According to HSE06+D3, lutetium chloride [R3̄, no. 148] has a computed band gap of 6.25 eV.

At the r2SCAN+rVV10 level, LiSrAgTe₂ [P3m1, no. 156] shows an atomic volume of 28.7 A^3/atom.

At the r2SCAN+D4 level, tetrafluorophosphorane [Cmcm, no. 63] shows a magnetic moment per atom of 0.00 Bohr magnetons per atom.

At the DFT (r2SCAN) level, TlRuO3 [R-3] shows a magnetic moment per atom of 0.00 Bohr magnetons per atom.